DFT results

Calculations on ZrSnS3 (Pnma, orthorhombic) with HSE06 + spin-orbit coupling yield a undoped conductivity over relaxation time (900 K) of 0.00084 ×10¹⁸ per Ω m s.
With r²SCAN + spin-orbit coupling, we obtain for BaCuScTe3 (Cmcm, orthorhombic) (remark: The undoped crystal's own electrons and holes change the coefficient by 10 μV/K or more up to 10¹⁹ per cm³ at 600 K and up to 10¹⁹ at 900 K, and the second set's often at heavier doping and lower temperature too. Those values hang on the gap, and on giving electrons and holes the same relaxation time. r2SCAN usually makes a gap too narrow. HSE06 gives these bands a gap of 0.60 eV) a undoped conductivity over relaxation time (a, 300 K) of 0.015 ×10¹⁸ per Ω m s, a undoped conductivity over relaxation time (a, 600 K) of 0.45 ×10¹⁸ per Ω m s, a undoped conductivity over relaxation time (a, 900 K) of 1.8 ×10¹⁸ per Ω m s, a undoped conductivity over relaxation time (b, 300 K) of 0.0045 ×10¹⁸ per Ω m s, a undoped conductivity over relaxation time (b, 600 K) of 0.14 ×10¹⁸ per Ω m s and a undoped conductivity over relaxation time (b, 900 K) of 0.55 ×10¹⁸ per Ω m s.
Calculations on tantalum nickel sulfide (Cmcm, orthorhombic) with r²SCAN + spin-orbit coupling (remark: The undoped crystal's own electrons and holes change the coefficient by 10 μV/K or more up to 10²⁰ per cm³ at 300 K, up to 10²⁰ at 600 K and up to 10²¹ at 900 K, and the second set's often at heavier doping and lower temperature too. Those values, of which some even have their sign reversed, hang on the gap, and on giving electrons and holes the same relaxation time. r2SCAN usually makes a gap too narrow. HSE06 gives these bands a gap of 0.46 eV) yield a undoped conductivity over relaxation time (300 K) of 5.6 ×10¹⁸ per Ω m s, a undoped conductivity over relaxation time (600 K) of 12 ×10¹⁸ per Ω m s and a undoped conductivity over relaxation time (900 K) of 16 ×10¹⁸ per Ω m s.
With r²SCAN + spin-orbit coupling, we obtain for HgZnSe2 (Pmn21) (remark: The undoped crystal's own electrons and holes change the coefficient by 10 μV/K or more up to 10¹⁸ per cm³ at 600 K and up to 10¹⁹ at 900 K, and the second set's often at heavier doping and lower temperature too. Those values, of which some even have their sign reversed, hang on the gap, and on giving electrons and holes the same relaxation time. r2SCAN usually makes a gap too narrow. HSE06 gives these bands a gap of 0.81 eV) a undoped conductivity over relaxation time (a, 300 K) of 0.0030 ×10¹⁸ per Ω m s, a undoped conductivity over relaxation time (a, 600 K) of 0.17 ×10¹⁸ per Ω m s, a undoped conductivity over relaxation time (a, 900 K) of 0.76 ×10¹⁸ per Ω m s, a undoped conductivity over relaxation time (b, 300 K) of 0.0017 ×10¹⁸ per Ω m s, a undoped conductivity over relaxation time (b, 600 K) of 0.11 ×10¹⁸ per Ω m s and a undoped conductivity over relaxation time (b, 900 K) of 0.54 ×10¹⁸ per Ω m s.
With HSE06 + spin-orbit coupling, we obtain for ZrPdSi (Pnma, orthorhombic) a undoped conductivity over relaxation time (a, 300 K) of 20 ×10¹⁸ per Ω m s, a undoped conductivity over relaxation time (a, 600 K) of 23 ×10¹⁸ per Ω m s, a undoped conductivity over relaxation time (a, 900 K) of 26 ×10¹⁸ per Ω m s, a undoped conductivity over relaxation time (b, 300 K) of 35 ×10¹⁸ per Ω m s, a undoped conductivity over relaxation time (b, 600 K) of 39 ×10¹⁸ per Ω m s and a undoped conductivity over relaxation time (b, 900 K) of 46 ×10¹⁸ per Ω m s.
Calculations on ZrSeS (P3m1, trigonal) with r²SCAN + spin-orbit coupling (remark: The undoped crystal's own electrons and holes change the coefficient by 10 μV/K or more up to 10¹⁹ per cm³ at 900 K, and the second set's often at heavier doping and lower temperature too. Those values hang on the gap, and on giving electrons and holes the same relaxation time. r2SCAN usually makes a gap too narrow. HSE06 gives these bands a gap of 1.19 eV) yield a undoped conductivity over relaxation time (600 K) of 0.0040 ×10¹⁸ per Ω m s and a undoped conductivity over relaxation time (900 K) of 0.11 ×10¹⁸ per Ω m s.
With r²SCAN + spin-orbit coupling, we obtain for Cu3AsSe3S (Cm, monoclinic) (remark: The undoped crystal's own electrons and holes change the coefficient by 10 μV/K or more up to 10²¹ per cm³ at 300 K, up to 10²¹ at 600 K and up to 10²¹ at 900 K, and the second set's often at heavier doping and lower temperature too. Those values hang on the overlap, and on giving electrons and holes the same relaxation time. r2SCAN can close a real gap. HSE06 gives these bands no gap) a undoped conductivity over relaxation time (third, 300 K) of 40 ×10¹⁸ per Ω m s, a undoped conductivity over relaxation time (third, 600 K) of 42 ×10¹⁸ per Ω m s and a undoped conductivity over relaxation time (third, 900 K) of 45 ×10¹⁸ per Ω m s.
With r²SCAN + spin-orbit coupling, we obtain for ordered AlSb0.5P0.5 (P-4m2, tetragonal) (remark: The undoped crystal's own electrons and holes change the coefficient by 10 μV/K or more up to 10¹⁸ per cm³ at 900 K, and the second set's often at heavier doping and lower temperature too. Those values hang on the gap, and on giving electrons and holes the same relaxation time. r2SCAN usually makes a gap too narrow. HSE06 gives these bands a gap of 1.05 eV) a undoped conductivity over relaxation time (600 K) of 0.0016 ×10¹⁸ per Ω m s and a undoped conductivity over relaxation time (900 K) of 0.043 ×10¹⁸ per Ω m s.
Calculations on ordered Cd0.8Zn0.2Se (R3m, rhombohedral) with HSE06 + spin-orbit coupling yield a undoped conductivity over relaxation time (900 K) of 0.00054 ×10¹⁸ per Ω m s.
With r²SCAN + spin-orbit coupling, we obtain for Bi2Sn5S8 (P-3m1, trigonal) (remark: The undoped crystal's own electrons and holes change the coefficient by 10 μV/K or more up to 10²⁰ per cm³ at 300 K, up to 10²⁰ at 600 K and up to 10²⁰ at 900 K, and the second set's often at heavier doping and lower temperature too. Those values hang on the overlap, and on giving electrons and holes the same relaxation time. r2SCAN can close a real gap. HSE06 gives these bands no gap) a undoped conductivity over relaxation time (300 K) of 12 ×10¹⁸ per Ω m s, a undoped conductivity over relaxation time (600 K) of 13 ×10¹⁸ per Ω m s and a undoped conductivity over relaxation time (900 K) of 14 ×10¹⁸ per Ω m s.
With HSE06 + spin-orbit coupling, we obtain for CdGa4Sb4S (R3m) a undoped conductivity over relaxation time (300 K) of 1.5e-05 ×10¹⁸ per Ω m s, a undoped conductivity over relaxation time (600 K) of 0.0081 ×10¹⁸ per Ω m s and a undoped conductivity over relaxation time (900 K) of 0.083 ×10¹⁸ per Ω m s.
With r²SCAN + spin-orbit coupling, we obtain for MgZnSn2As4 (I-4, tetragonal) (remark: The undoped crystal's own electrons and holes change the coefficient by 10 μV/K or more up to 10¹⁹ per cm³ at 900 K, and the second set's often at heavier doping and lower temperature too. Those values hang on the gap, and on giving electrons and holes the same relaxation time. r2SCAN usually makes a gap too narrow. HSE06 gives these bands a gap of 0.93 eV) a undoped conductivity over relaxation time (a, 300 K) of 1.6e-05 ×10¹⁸ per Ω m s, a undoped conductivity over relaxation time (a, 600 K) of 0.012 ×10¹⁸ per Ω m s, a undoped conductivity over relaxation time (a, 900 K) of 0.14 ×10¹⁸ per Ω m s, a undoped conductivity over relaxation time (c, 300 K) of 1.5e-05 ×10¹⁸ per Ω m s, a undoped conductivity over relaxation time (c, 600 K) of 0.012 ×10¹⁸ per Ω m s and a undoped conductivity over relaxation time (c, 900 K) of 0.13 ×10¹⁸ per Ω m s.